Calculated properties

r2SCAN+rVV10 gives RuCp2 adsorbed on hydroxylated monoclinic ZrO2(-111), with 2.3 terminal OH, 2.3 bridging OH and 2.3 H2O per nm² (coverage 0.75 per nm², intact) a deformation energy of the surface of 0.30 eV, an adsorbate preparation energy of 0.03 eV, an interaction energy of adsorbate and substrate frozen in their adsorbed geometries of -1.14 eV and a ΔEc,nl on adsorption (nonlocal dispersion term) of -0.54 eV.

DFT-r2SCAN predicts that an O atom (bonded to 1 In and 2 Ga; 3.42 Å from the defect) at an O vacancy with one H 3.0 Å away (charge -1; as H on metal; the missing O was bonded to 3 Ga; the metals nearest to the vacant site are Ga at 1.4 Å, Ga at 1.7 Å, Ga at 2.2 Å, Ga at 3.5 Å and Ga at 3.5 Å) in amorphous In-Ga oxide (In:Ga = 1:5) (remark: not checked against measurements; a learned potential made the glass; metals trap two of the electrons, and in HSE06 such forms are almost never as stable as charge +1; includes a lasting rearrangement of the glass; without the cell's charged background, about 0.2 eV higher per unit of positive charge; with the core hole its sign may differ) has a ΔEB(O 1s, initial state) with respect to the pristine-film O average of 0.33 eV and an initial-state ΔBE(O 1s) vs. the same atom without the defect of 0.38 eV.

r2SCAN+rVV10 gives a gain peak (mostly the antisymmetric C-H stretch of CH3 bonded to C) in the infrared difference spectrum (after less before, reacting groups only, field normal to the surface, 20 cm-1 line width) of the step N-H* + Si(nPr)(OMe)3 → N-Si(nPr)(OMe)2* + MeOH on (0001) surface of β-Si3N4 bearing 6.0 NH2 and 6.0 NH per square nanometer (1.5 nm² cell) (remark: such values missed their lab check in r2SCAN+rVV10; the product may have lower forms) a band position (harmonic approximation) of 3077 1/cm.

r2SCAN+rVV10 on r2SCAN geometries predicts that (111) cleavage with V replacing Ir atoms at the fracture plane in Ir (Fm-3m) (3.91 V per nm² or 1 per 4 primitive cells of the plane, neutral cell, cut between atomic planes 2.22 Å apart) (remark: not checked against measurements) has a change in rigid work of separation per V atom relative to the pure crystal of 0.62 eV, a maximum traction under rigid separation (estimated at the r2SCAN peak-traction opening) of 46.5 GPa and a peak traction change Δσ_max/σ_max,0 relative to the pure crystal (estimated at the r²SCAN peak opening) of 3.2 %.

RPBE gives the Si_Al substitutional defect at the coincidence interface between IrAl(110) and O-terminated SiO2(0001) (α-quartz) (one solute atom per 1.27 nm², matched at 10:6 surface cells, rotated by 0°, SiO2 strained by 1.4% and -0.6%) (remark: the same calculation in r2SCAN missed its lab check; an idealized interface, with no sites tried inside the SiO2; the partner has distorted; the conductor would break within itself first; the fracture surfaces are metastable; the bare oxygen-rich face may have a lower form) a Rice-Wang change in cleavage work per impurity atom (negative when embrittling), impurity left on the IrAl side of the cleaved interface of -0.51 eV.

DD-PBE0 predicts that chlorine substituting for oxygen in amorphous indium zinc oxide with In:Zn = 2:1 (at an O site originally bonded to In at 2.10 Å, In at 2.18 Å, In at 2.26 Å, In at 2.26 Å) (remark: a learned potential made the glass; not checked against measurements; one site in one model) has a Fermi level, counted upwards from the conduction band minimum, at which the ion takes two electrons and parts into a neutral O vacancy and a distant ion (charge +1) of 0.45 eV.

a mean-field microkinetic model on optB88-vdW//rev-vdW-DF2 (worse than guessing on published processes) predicts that thermal ALD of HfSi with HfF4 precursor followed by SiH3N(CH3)2 co-reactant on HfSi(210) (Si termination, cell with b < c < a) (doses: 10 Pa for 2 s then 100 Pa for 10 s, with 5 s purges) (remark: this model missed its lab check; saturation is unsure, as dense layers rebuild the surface; no growth of HfSi, with solid C favoured; that may be false, as this functional puts deposition too far uphill) has a net per-cycle Hf growth at 200 °C of 0.00 atoms/nm² and a net per-cycle Si growth at 200 °C of 0.00 atoms/nm².

r2SCAN+rVV10 gives the band of the Si-B stretch of BH2 bonded to Si (one mode per cell) at the reacting site after the step BH3(g) → BH2* + H* (at the two atoms of one dimer (bare Si and bare Si)) on clean Si0.5Ge0.5(001)-2×1 (2.5 nm² cell) (remark: the product may have lower forms) a mean internuclear distance r of the bonds taking part in the stretch of 1.945 angstrom and a Cartesian interatomic force constant along the bond of 13.1 eV/Å².

LAK on r2SCAN geometries gives a Ga atom (neighbours O at 1.83, 1.83, 1.85 and 1.86 Å; nearest metal Ga at 3.01 Å; 4.53 Å from the defect) at an O vacancy holding one H (charge 0; as H on metal; the missing O was bonded to 3 Ga; nearest metals Ga at 1.6 Å, Ga at 1.7 Å, Ga at 2.3 Å, Ga at 3.3 Å and Ga at 3.4 Å) in amorphous Ga-Zn-O with Ga:Zn = 5:1 (remark: a learned potential made the glass; this form is never the stable one in HSE06) an atomic s spin population ρs in the PAW sphere of 0.002 electrons, a p component of the local spin magnetization in the PAW sphere of 0.002 electrons and a d spin density integrated over the atom's PAW sphere of 0.000 electrons.

DFT-HSE06 predicts that a Rh dopant on a Ga site (RhGa) in zinc-blende GaP (net spin 2 μB at charge 0 and 3 μB at charge -1, in a metastable form at charge 0) (remark: such barriers missed their lab check, and real ones can be far lower) has a ΔEb for e⁻ capture (Marcus), initial charge state 0 of 1.79 eV and a hole capture barrier from Marcus theory (initial charge state -1) of 0.74 eV.

r2SCAN with half a core hole gives an O atom (neighbours In at 2.07 Å (which has 5 O), In at 2.13 Å (6 O), In at 2.14 Å (5 O)) in amorphous In-Ga-O with In:Ga = 3:1 (defect-free, quenched sample 8, 1 eV broadening, energy scale calibrated to ZnO's measured peak) (remark: not checked against measurements; a learned potential made the glass) an O K-edge XAS peak cross-section (1st of 4 peaks) of 1.11 Mb, an O K-edge absorption cross section at the 2nd of 4 peaks of 0.71 Mb, a σ_abs at the 3rd of 4 O K-edge peaks of 0.90 Mb and an O K-edge XAS peak cross-section (peak 4 of 4) of 0.51 Mb.

optB86b-vdW on r2SCAN geometries predicts that dissolved Fe in Ni2Al3 (P-3m1) (rich limits set by the pure elements or spontaneous vacancies, ignoring other compounds) (remark: the same calculation in r2SCAN missed its lab check; this route is in doubt) has an equilibrium activation energy for diffusion by the Ni vacancy mechanism, relative to its most stable site (Ni-rich limit) of 4.85 eV and a Q (V_Ni mechanism, equilibrium, Al-rich, from the most stable site) of 3.02 eV.